Calculated properties

[DFT-PBEsol] Ga₂CaS₃Se (P1): static εr = 11.3
[DFT-HSE06] TiAl2 (P63/mmc) (remark: doubtful: the average over energy may be far from the value at the Fermi level itself, and can even change the other way): electronic density of states near the Fermi level (within about 0.4 eV) = 0.283 states/eV per atom